First-principles data

At the r2SCAN meta-GGA level, Ag$_6$FSe$_2$ (space group #12) shows a formation energy from the elements of -0.31 eV/atom.